We ran B2GP-PLYP-D3(BJ)//ωB97X-D3(BJ) on gaseous RhCl2Br⁻ (quartet, anion of: bromodichlororhodium) (remark: a ground state's spin is unsure) and found that its doublet-state electronic energy with respect to the quartet state is 0.01 eV. When tricarbonyl(trimethylenemethane)ruthenium adsorbed on amorphous SiO2 with 4.1 F per nm² (1.45 nm² cell) is calculated with optB88-vdW//r2SCAN+rVV10 (remark: not checked against measurements; one patch of a glass that a learned potential made; the slab has a lower form), the molecular adsorption energy (negative if bound) is -0.91 eV. We ran r2SCAN+rVV10 on the perovskite compound SrZrO3 ((110)-oriented film under -2% biaxial strain, Pnma phase) (remark: not checked against measurements) and found that its average Sr–ligand bond length is 2.627 Å, its shortest Sr–X bond (X = any bonded atom) is 2.462 Å, its Sr effective coordination number is 7.6, its maximum displacement d_max of Sr from its ideal site is 0.23 Å, its average Zr–ligand bond length is 2.086 Å and its shortest Zr–X bond (X = any bonded atom) is 2.065 Å. When the gas-phase dissociative electron attachment e⁻ + GaMe2Ph → GaMePh + CH3⁻ is calculated with B2GP-PLYP-D3(BJ)//ωB97X-D3(BJ) (remark: not checked against measurements), the thermodynamic energy threshold E_thr at 0 K is 3.28 eV. When O bound to a monovacancy in iridium (Fm-3m, No. 225) (O coordinated by 3 Ir, vacancy formation energy included, O referenced to gas-phase O2) is calculated with r2SCAN+rVV10 on rescaled r2SCAN geometries (remark: not checked against measurements), the solution energy without ZPE correction is 1.89 eV and the solution energy including r2SCAN zero-point energy is 1.94 eV. When an adlayer of dmbd on Al-terminated RuAl(100) (1.61 nm² cell, dmbd: 2,3-dimethylbutadiene) is calculated with rev-vdW-DF2, the surface work function at 2.5 adsorbates/nm² is 3.56 eV and the average Bader charge per adsorbate at a coverage of 2.5 nm⁻² is -1.50 e. We ran rev-vdW-DF2 on SiH3Cl adsorbed on the Si/Ti-terminated Ti5Si3(0001) surface (remark: the program warned about an electronic state) and found that its ΔZPVE on adsorption is 0 eV, its total net Bader charge summed over the adsorbate atoms is -1.05 e, its adsorption-induced work function change at a coverage of one adsorbate per 1.44 nm² is 0.21 eV and its largest harmonic frequency of the adsorbed species is 2146 cm^-1. When gaseous MoOBr4 (name: tetrabromooxomolybdenum) is calculated with ωB97X-D3(BJ), the Mo–O interatomic distance is 1.627 Å, the r(Mo-Br) (center to ligand) is 2.422 Å, the narrowest Br–Mo–Br angle is 86 degrees, the max. bond angle Br-Mo-Br is 152 degrees and the ∠Br–Mo–O is 104 degrees. When a top In atom (originally bonded to 5 O) carrying 3 HCOO (the surface has 3 H on its O atoms) on clean bixbyite In2O3(111) (1.78 nm² slab cell) is calculated with r2SCAN+rVV10 (remark: a state may be metastable), the Bader partial charge on the indium atom is 2.04 e, the net Bader charge of all ligands is -2.19 e, the outward movement of the In atom is 1.03 Å, the shortest indium–surface bond length is 2.11 Å and the number of bonds still linking the In atom to the surface is 3. We ran ωB97M-V//PBE0-D3(BJ) on the gas-phase reaction SiH3(NEtMe) → SiH3 + NEtMe (remark: not checked against measurements) and found that its reaction enthalpy for bond cleavage at 298 K is 374.5 kJ mol⁻¹, its ΔG (298 K, 1 bar) is 324 kJ mol⁻¹, its ΔG (500 K, 1 bar) is 289 kJ mol⁻¹ and its ΔG (700 K, 1 bar) is 255 kJ mol⁻¹. When Ru-doped Rh(110) (one substitutional dopant, site 5.2 Å below the surface) is calculated with rev-vdW-DF2 (remark: this method missed its lab check on pure metals), the substitution energy of Ru for Rh relative to bulk Ru and bulk Rh is 0.02 eV. We ran PBE0-D3(BJ)/SMD//B3LYP-D4 with no outer waters and a literature proton hydration energy on the ionization equilibrium [Mg(H2PO4)(H2O)5]⁺ ⇌ H⁺ + [Mg(HPO4)(H2O)5] in aqueous media (ligand, in any protonation state: phosphate) (remark: the same calculation in ωB97M-V/SMD missed its lab check; the method's mean absolute error on like measurements is 4.1 log units) and found that its pKa (25 °C) is 6.5. We ran TASK on Ru2NbAl (Fm-3m) (remark: not checked against measurements; it has a gap in HSE06, so may be no metal) and found that its ρ₀λ product (constant mean free path approximation) is 398 ×10⁻¹⁶ Ω m². We ran rev-vdW-DF2//r2SCAN+rVV10 on the reaction Si2H6(g) → Si2H5* + H* (dissociative adsorption) at two neighbouring top atoms (bare Si and bare Si) on otherwise H-passivated Si(111) surface (in-plane supercell area 1.15 nm²) (remark: r2SCAN+rVV10 missed its lab check on barriers; the saddle may be that of another motion) and found that its activation energy from the adsorbed state is 0.07 eV, its ΔE_TS with reactants at infinite separation as reference is -0.46 eV, its barrier for the reverse reaction is 2.18 eV and its overall energy barrier (largest rise from any state to a later one) is 0.07 eV. When an antiparallel SnS2/GaSe heterobilayer with AbbA CbA stacking (SnS2 on top) (registry given bottom first, anions in caps, strained to a shared lattice constant a) is calculated with HSE06 on r2SCAN+rVV10 geometries (remark: not checked against measurements), the calculated energy band gap is 1.32 eV. When the gas-phase reaction Hf(NMe2)3(OiPr) → Hf(NMe2)2(OiPr) + NMe2 is calculated with ωB97M-V//PBE0-D3(BJ) (remark: not checked against measurements), the reaction enthalpy for bond cleavage at 298 K is 391.0 kJ mol⁻¹, the ΔG (298 K, 1 bar) is 332 kJ mol⁻¹, the ΔG (500 K, 1 bar) is 292 kJ mol⁻¹ and the ΔG (700 K, 1 bar) is 252 kJ mol⁻¹.